DFT results

partially F-terminated AlN(0001) (three F to every four top Al atoms), surface Al atom (bonded to 3 N; 2.1 Å below the adsorbate-free surface's top heavy atom) beside reacted InMe3 (split into C2H6In (on Al and F) and CH3 (on Al)), at a coverage of 1.00/nm² / r²SCAN+rVV10 (remark: the slab has an unscreened polarization field; other products may be lower) / length of the shortest aluminum–nitrogen bond: 1.82 Å / longest Al-N bond distance: 1.83 Å